Crystal  Theory  Remark  Gibbs adsorption energy within the harmonic approximation at 200 °C and 10 Pa [eV]  Gibbs adsorption energy within the harmonic approximation at 300 °C and 10 Pa [eV]  Gibbs adsorption energy within the harmonic approximation at 400 °C and 10 Pa [eV]
SiH$_{2}$Br$_{2}$ on tetragonal MoSi$_{2}$(112) with Si termination  rev-vdW-DF2  this method missed its lab check on binding energies  0.76  1.01  1.25
atomic F adsorbed on Mo(110)  RPBE//rev-vdW-DF2  the same calculation in rev-vdW-DF2 missed its lab check on binding energies  -3.60  -3.39  -3.18
atomic F adsorbed on Ru(0001)  r²SCAN+rVV10//rev-vdW-DF2  the same calculation in rev-vdW-DF2 missed its lab check on binding energies  -3.23  -3.03  -2.82
CH$_{3}$ adsorbed on Si-terminated TiSi$_{2}$(111) (Strukturbericht C54)  optB88-vdW//rev-vdW-DF2  the same calculation in rev-vdW-DF2 missed its lab check on binding energies  -0.86  -0.62  -0.38